Calculated properties

Formula & Space group & Case & Theory & Remark & Result \\
\hline
Ni$_{2}$PtMn intermetallic & P4/mmm & - & optB88-vdW & - & mean density of states in a window of roughly ±0.2 eV centred on E$_{F}$ 0.983 states/eV per atom; avg. Fermi velocity v$_{F}$ 2.816 10⁵ m/s; spin polarization near the Fermi level 7.08 %; maximum local spin moment 3.368 μ_B \\
nickel ditelluride & Pnnm & - & r2SCAN+rVV10 & - & mean density of states in a window of roughly ±0.2 eV centred on E$_{F}$ 0.588 states/eV per atom \\
HfPdGe (hafnium palladium germanide) & P6$_{3}$mc & - & DFT-r2SCAN & - & mean density of states in a window of roughly ±0.2 eV centred on E$_{F}$ 0.248 states/eV per atom; ħω_p (directional average) 2.116 eV; bare in-plane plasma frequency ω$_{p}$,ab 2.299 eV; ω$_{p}$ ∥ c 1.695 eV; ρ$_{0λ}$ averaged over transport directions 45.34 10⁻¹⁶ Ω m²; basal-plane ρλ 45.99 10⁻¹⁶ Ω m² \\
iridium & R$\bar{3}$m & - & MS0 & - & mean density of states in a window of roughly ±0.2 eV centred on E$_{F}$ 0.972 states/eV per atom; avg. Fermi velocity v$_{F}$ 5.777 10⁵ m/s \\
CsCoS2 & Immm & - & TM & - & mean density of states in a window of roughly ±0.2 eV centred on E$_{F}$ 0.742 states/eV per atom; spin polarization near the Fermi level 18.87 %; maximum local spin moment 2.232 μ_B \\
Sr$_{2}$NiCuSb$_{2}$ (strontium nickel copper antimonide) & P$\bar{6}$m2 & (0001)-plane biaxial strain: -2.4% & r2SCAN+rVV10 & - & mean density of states in a window of roughly ±0.2 eV centred on E$_{F}$ 0.384 states/eV per atom; E$_{strained}$ − E$_{unstrained}$ 15.53 meV atom⁻¹; mean biaxial stress (tension positive) -4.380 GPa \\
Sc$_{6}$Sn$_{2}$N (scandium tin nitride) & Fm$\bar{3}$m & - & DFT-r2SCAN & - & mean density of states in a window of roughly ±0.2 eV centred on E$_{F}$ 1.036 states/eV per atom \\
Ti2V & Cmcm & - & DFT-r2SCAN & - & mean density of states in a window of roughly ±0.2 eV centred on E$_{F}$ 1.213 states/eV per atom \\
HfNb$_{2}$Se$_{5}$Te & Cm & - & mTASK & - & mean density of states in a window of roughly ±0.2 eV centred on E$_{F}$ 0.469 states/eV per atom \\
NiAuIn2 & R3m & - & OFR2 & - & mean density of states in a window of roughly ±0.2 eV centred on E$_{F}$ 0.505 states/eV per atom; avg. Fermi velocity v$_{F}$ 6.067 10⁵ m/s \\
Nb$_{2}$NiSi$_{2}$ (niobium nickel silicide) & P4/mbm & - & WC & - & mean density of states in a window of roughly ±0.2 eV centred on E$_{F}$ 0.590 states/eV per atom \\
Nb$_{3}$CrC$_{4}$ (niobium chromium carbide) & Pm$\bar{3}$m & - & DFT-PBEsol & - & mean density of states in a window of roughly ±0.2 eV centred on E$_{F}$ 0.363 states/eV per atom; spin polarization near the Fermi level 4.49 %; maximum local spin moment 1.906 μ_B \\
WZn$_{2}$Ag intermetallic & P4/mmm & - & DFT-HSE06 & - & mean density of states in a window of roughly ±0.2 eV centred on E$_{F}$ 0.245 states/eV per atom; C$_{11}$ 338.1 GPa; C$_{12}$ 32.83 GPa; C$_{13}$ 92.11 GPa; C$_{33}$ 176.3 GPa; C$_{44}$ 67.73 GPa \\
cesium hexabromotungstate(V) & R$\bar{3}$m & biaxially strained by +4.5% in the (0001) plane, cell otherwise fixed & AM05 & - & mean density of states in a window of roughly ±0.2 eV centred on E$_{F}$ 1.463 states/eV per atom \\
Ba$_{2}$AuTlO$_{4}$ (barium gold thallium oxide) & P4/mmm & keeping the Ba$_{2}$AuInO$_{4}$ lattice & DFT-r2SCAN & - & mean density of states in a window of roughly ±0.2 eV centred on E$_{F}$ 0.030 states/eV per atom \\
TiAg$_{2}$Al$_{3}$ intermetallic & Pm & - & DFT-r2SCAN & - & mean density of states in a window of roughly ±0.2 eV centred on E$_{F}$ 0.350 states/eV per atom; ħω_p (directional average) 4.545 eV; ρ$_{0λ}$ averaged over transport directions 16.27 10⁻¹⁶ Ω m² \\
AsAu$_{4}$BiIn$_{2}$ & Fmmm & keeping the In$_{2}$Au$_{4}$SbBi lattice & MVS & doubtful & mean density of states in a window of roughly ±0.2 eV centred on E$_{F}$ 0.443 states/eV per atom \\
Sr2CaAg3 & P4/mmm & - & OFR2 & - & mean density of states in a window of roughly ±0.2 eV centred on E$_{F}$ 0.773 states/eV per atom \\
Mo3Pb & Pm-3n & - & DFT-HSE06 & - & mean density of states in a window of roughly ±0.2 eV centred on E$_{F}$ 0.539 states/eV per atom; VRH shear modulus G 99.13 GPa; polycrystalline Young's modulus (Hill) 260.2 GPa; C$_{11}$ 396.3 GPa; C$_{12}$ 148.3 GPa; C$_{44}$ 85.33 GPa \\
CaFe$_{2}$PSi & I4mm & - & r2SCAN+rVV10 & - & mean density of states in a window of roughly ±0.2 eV centred on E$_{F}$ 0.737 states/eV per atom \\
ZrFe4Au & F-43m & - & r2SCAN+rVV10 & - & mean density of states in a window of roughly ±0.2 eV centred on E$_{F}$ 0.450 states/eV per atom; spin polarization near the Fermi level -20.69 %; maximum local spin moment 2.652 μ_B \\
Gd$_{2}$MnCo$_{2}$ intermetallic & Immm & - & PBEsol+SOC & - & mean density of states in a window of roughly ±0.2 eV centred on E$_{F}$ 1.076 states/eV per atom; maximum local spin moment 6.891 μ_B; magnitude of the largest atomic orbital magnetic moment 0.021 μ_B \\
Zr$_{2}$Mg intermetallic & I4/mmm & - & DFT-r2SCAN & - & mean density of states in a window of roughly ±0.2 eV centred on E$_{F}$ 0.744 states/eV per atom; avg. Fermi velocity v$_{F}$ 3.287 10⁵ m/s; ħω_p (directional average) 3.499 eV; bare in-plane plasma frequency ω$_{p}$,ab 3.783 eV; ω$_{p}$ ∥ c 2.849 eV; ρ$_{0λ}$ averaged over transport directions 17.37 10⁻¹⁶ Ω m² \\
MgHf$_{4}$InN$_{2}$ (magnesium hafnium indium nitride) & P$\bar{6}$m2 & - & MS-B86bl & - & mean density of states in a window of roughly ±0.2 eV centred on E$_{F}$ 0.405 states/eV per atom \\
Zr2TiC3 & Immm & - & MS-B86bl & - & mean density of states in a window of roughly ±0.2 eV centred on E$_{F}$ 0.144 states/eV per atom \\
B2 RuV & - & - & optB88-vdW & - & mean density of states in a window of roughly ±0.2 eV centred on E$_{F}$ 1.746 states/eV per atom; avg. Fermi velocity v$_{F}$ 2.919 10⁵ m/s \\
Sc$_{3}$SnC (scandium tin carbide) & Pm$\bar{3}$m & - & DFT-HSE06 & - & mean density of states in a window of roughly ±0.2 eV centred on E$_{F}$ 0.415 states/eV per atom \\
At$_{3}$Ga$_{2}$ & I4$_{1}$/amd & - & HSE03 & doubtful: the k-mesh, or the interpolation on it, may be too coarse & mean density of states in a window of roughly ±0.2 eV centred on E$_{F}$ 0.063 states/eV per atom \\
TaMo$_{2}$C (tantalum molybdenum carbide) & P6$_{3}$/mmc & - & DFT (LDA) & - & mean density of states in a window of roughly ±0.2 eV centred on E$_{F}$ 0.763 states/eV per atom \\
Hf$_{3}$Si$_{2}$ (hafnium silicide) & P4/mbm & (001)-plane biaxial strain: +0.5% & DFT-r2SCAN & - & mean density of states in a window of roughly ±0.2 eV centred on E$_{F}$ 0.645 states/eV per atom; E$_{strained}$ − E$_{unstrained}$ 0.836 meV atom⁻¹; mean biaxial stress (tension positive) 1.353 GPa \\
BaCaAu$_{2}$Bi$_{2}$ intermetallic & P$\bar{3}$m1 & keeping the BaCaAu$_{2}$Sb$_{2}$ lattice & DFT-PBEsol & - & mean density of states in a window of roughly ±0.2 eV centred on E$_{F}$ 0.138 states/eV per atom \\
YCuSi (yttrium copper silicide) & P4/nmm & - & BEEF-vdW & - & mean density of states in a window of roughly ±0.2 eV centred on E$_{F}$ 0.353 states/eV per atom \\